Calculated properties

NiAu2Zn, (110) film, about 8 Å thick, with Ag for the outermost Au
functional: GGA-PBEsol
density of states within about 0.2 eV of the Fermi level: 0.507 states/eV per atom

Hf2VN3 (P-3m1), (10-10) surface, 8.1 Å film
functional: HSE
remark: doubtful
density of states within about 0.2 eV of the Fermi level: 0.216 states/eV per atom

Zr5C4N (Immm)
functional: BEEF-vdW
density of states within about 0.2 eV of the Fermi level: 0.174 states/eV per atom

SrPdAuSi2 (I-4m2)
functional: LDA
density of states within about 0.2 eV of the Fermi level: 0.453 states/eV per atom

LaAuSi (P-6m2)
functional: HSE
density of states within about 0.2 eV of the Fermi level: 0.454 states/eV per atom
mean Fermi velocity: 4.018 10⁵ m/s

CaLaZn (110) (I4mm), 12.7 Å film
functional: GGA-PBEsol
density of states within about 0.2 eV of the Fermi level: 1.037 states/eV per atom

monoclinic Pt3Si (010), 11.7 Å film
functional: r²SCAN+SOC
density of states within about 0.2 eV of the Fermi level: 0.463 states/eV per atom

TiTa (P4/mmm), (110) surface, 8.2 Å film
functional: GGA-PBEsol
density of states within about 0.2 eV of the Fermi level: 1.280 states/eV per atom

Ta2WTiC4 (100) (I-4m2), 6.6 Å film
functional: GGA-PBEsol
density of states within about 0.2 eV of the Fermi level: 0.474 states/eV per atom

Li2NiIn (110) (F-43m), 10.8 Å film
functional: r²SCAN
density of states within about 0.2 eV of the Fermi level: 0.453 states/eV per atom

V4Ni2P3, (010) film, about 10 Å thick ({10-10} on the underlying hexagonal axes), with Nb for the outermost V
functional: HSEsol
density of states within about 0.2 eV of the Fermi level: 0.460 states/eV per atom

Hf2RuRh (110) (P4/mmm), 6.8 Å film
functional: GGA-PBEsol
density of states within about 0.2 eV of the Fermi level: 0.589 states/eV per atom

Rb3Bi, (110) film, about 10 Å thick
functional: LDA
density of states within about 0.2 eV of the Fermi level: 0.761 states/eV per atom

Hf3Co2Cu (110) (P4/mmm), 4.4 Å film
functional: HSE
density of states within about 0.2 eV of the Fermi level: 0.686 states/eV per atom

VRuCoGa (P4mm)
functional: TM
density of states within about 0.2 eV of the Fermi level: 0.558 states/eV per atom
mean Fermi velocity: 1.966 10⁵ m/s
spin polarisation near the Fermi level: 73.65 %
largest spin moment on one atom: 0.847 μB

Mg2BiN (R-3m), (11-20) surface, 9.9 Å film
functional: MS1
density of states within about 0.2 eV of the Fermi level: 0.351 states/eV per atom

V7Sn (100) (I4/mmm), 6.4 Å film
functional: GGA-PBEsol
density of states within about 0.2 eV of the Fermi level: 1.603 states/eV per atom

CaPdAuAg (100) (I-4m2), 4.2 Å film
functional: HSE
density of states within about 0.2 eV of the Fermi level: 0.256 states/eV per atom

Ti3GeC (110) (Cmcm), 6.0 Å film
functional: LDA
density of states within about 0.2 eV of the Fermi level: 0.964 states/eV per atom

Hf3Ru2Ni (P4/mmm)
functional: optB86b-vdW
density of states within about 0.2 eV of the Fermi level: 0.698 states/eV per atom

Sc2Pt2Ga, (100) film, about 8 Å thick (on the ordered crystal's own axes), with Sn for the outermost Ga
functional: optPBE-vdW
density of states within about 0.2 eV of the Fermi level: 0.592 states/eV per atom

FeNi2 (10-10) (P-62m), 17.6 Å film
functional: HSE12
remark: doubtful: the cells may be in different spin or electronic states, so their differences needn't come from the stated change
density of states within about 0.2 eV of the Fermi level: 0.229 states/eV per atom
spin polarisation near the Fermi level: -2.87 %
largest spin moment on one atom: 3.350 μB

RhCoNiAl3 (P3m1), (11-20) surface, 8.2 Å film
functional: LDA
density of states within about 0.2 eV of the Fermi level: 0.436 states/eV per atom
largest spin moment on one atom: 0.000 μB

Pd5Zn2Si (100) (Pbam), 5.4 Å film
functional: HSE12s
density of states within about 0.2 eV of the Fermi level: 0.315 states/eV per atom